At the ωB97X-D3(BJ) level, gaseous Nb(NEt2)⁻ (quartet, anion of: (diethylamido)niobium) shows a Nb partial atomic charge (Hirshfeld) of -0.58 e, a net Hirshfeld charge on the diethylamide ligand of -0.42 e, a Hirshfeld Nα − Nβ for the Nb atom of 2.89 and a NEt2 Hirshfeld spin population of 0.11.
At the ωB97X-D3(BJ) level, gaseous NbF5(CO)⁺ (doublet, rearranged, cation of: carbonylpentafluoroniobium) shows a Nb partial atomic charge (Hirshfeld) of 1.32 e, a least positive Hirshfeld partial charge among the fluorine atoms of -0.14 e, a most positive F net atomic charge by Hirshfeld partitioning of -0.04 e, a Hirshfeld Nα − Nβ for the Nb atom of 0.01, a lowest Hirshfeld spin population (Nα − Nβ) on one F atom of 0.00 and a highest Hirshfeld-partitioned spin population at a single F center of 0.21.
At the ωB97X-D3(BJ) level, gaseous Nb(NtBu)(NEt2)2⁺ (singlet, rearranged, cation of: (tert-butylimido)bis(diethylamido)niobium) shows a Nb partial atomic charge (Hirshfeld) of 0.84 e.
According to ωB97X-D3(BJ), gaseous NbOCl2 (name: dichlorooxoniobium) has a Nb partial atomic charge (Hirshfeld) of 0.79 e, an O partial atomic charge (Hirshfeld) of -0.37 e, a charge on each chlorine atom by Hirshfeld partitioning of -0.21 e, a Hirshfeld Nα − Nβ for the Nb atom of 0.97, a Hirshfeld Nα − Nβ for the O atom of -0.01 and a per-atom Cl Hirshfeld spin population of 0.02.
According to ωB97X-D3(BJ), gaseous NbMe3⁻ (quartet, anion of: trimethylniobium) has a Nb partial atomic charge (Hirshfeld) of 0.22 e, a Hirshfeld charge q(CH3) of each methyl ligand of -0.41 e, a Hirshfeld Nα − Nβ for the Nb atom of 2.67 and a Hirshfeld spin density on each methyl ligand of 0.11.
According to ωB97X-D3(BJ), gaseous NbI4 (name: niobium tetraiodide) has a Nb partial atomic charge (Hirshfeld) of 0.40 e, a charge on each iodine atom by Hirshfeld partitioning of -0.10 e, a Hirshfeld Nα − Nβ for the Nb atom of 0.79 and a per-atom I Hirshfeld spin population of 0.05.
At the ωB97X-D3(BJ) level, gaseous NbBr5⁺ (doublet, rearranged, cation of: niobium pentabromide) shows a Nb partial atomic charge (Hirshfeld) of 0.64 e, a least positive Hirshfeld partial charge among the bromine atoms of 0.03 e, a most positive Br net atomic charge by Hirshfeld partitioning of 0.10 e, a Hirshfeld Nα − Nβ for the Nb atom of 0.01, a lowest Hirshfeld spin population (Nα − Nβ) on one Br atom of 0.00 and a highest Hirshfeld-partitioned spin population at a single Br center of 0.49.
According to ωB97X-D3(BJ), gaseous Nb(NMe2)2 (name: bis(dimethylamido)niobium) has a Nb partial atomic charge (Hirshfeld) of 0.32 e, a Hirshfeld fragment charge of each dimethylamide ligand of -0.16 e, a Hirshfeld Nα − Nβ for the Nb atom of 2.79 and a Hirshfeld spin population ρs of each NMe₂ ligand of 0.11.